## delafossite ScCuO2 in R-3m, (10-10) plane strained biaxially by +1%
PET-MAD-S 1.6 (machine-learned potential) results
average lattice thermal conductivity at 300 K: 23.75 W/(m·K)
lattice thermal conductivity κ_⊥ (normal to c) at 300 K: 18.08 W/(m·K)
lattice contribution to the c-axis thermal conductivity at 300 K: 35.10 W/(m·K)
average lattice thermal conductivity of the isotopically pure crystal at 300 K: 24.23 W/(m·K)